DFT results

LiMn2AgSb2 (P4222) was studied in r2SCAN, where its ρ equals 5.72 g cm⁻³ and its cohesive energy equals 2.93 eV atom⁻¹. Within r2SCAN, HfW4C5 (P63/mmc) is found to have a net magnetic moment μ of 0.0 μ_B/atom. Within r2SCAN, Lu2Y3P4 (#12) is found to have a ρ of 5.70 g cm⁻³, a formation energy with respect to competing phases of 33 meV per atom, a cohesive energy of 5.45 eV atom⁻¹ and a D(E_F) of 0.25 per eV per atom. Within HSE06, Rb2GeBr6 (#225) is found to have a calculated direct band gap of 1.46 eV. Within optB86b-vdW, MoSBr (#216) is found to have a net magnetic moment μ of 0.0 μ_B/atom. Within PBE, LaTiSi (I4/mmm) is found to have an E_f of -0.5 eV atom⁻¹. Within PBE, Heusler Ni2VAl is found to have a cell volume per atom of 12 Å³ per atom. LiOs2P2 (#139) was studied in r2SCAN, where its E_f equals -0.5 eV atom⁻¹.